First-principles data

rev-vdW-DF2 gives SiHCl* dissociation to SiH* + Cl* at the (100) surface of rhodium (remark: the saddle is mainly another motion than the bond's breaking) a d(Si–Cl) at the transition state for the bond being cleaved of 2.29 Å, a ν‡ (magnitude of the imaginary frequency, fixed slab) of 41 cm-1, a net QTAIM charge on the adsorbate in the transition state of 0.44 e and a ZPVE correction to the forward barrier height of 0.00 eV.
rev-vdW-DF2 gives the reaction SiCl4* → SiCl3* + Cl* on Si-terminated C54-TiSi2(111) precovered with 13.2 F per nm² (1.36 nm² cell) (remark: the layer has a lower arrangement that the search missed; the barrier may be too high, as the path starts above the reactants' lowest state; the surface itself rearranges; counts from the reactant's rearranged layer; the top may be too high, as its layer is in a higher form than the reactant's; the search may have missed a lower arrangement of the layer; may include a further rebuilding of the surface; the layer is metastable) a d(Si–Cl) at the transition state for the bond being cleaved of 2.53 Å, a ν‡ (magnitude of the imaginary frequency, fixed slab) of 108 cm-1, a net QTAIM charge on the adsorbate in the transition state of -0.30 e and a ZPVE correction to the forward barrier height of -0.03 eV.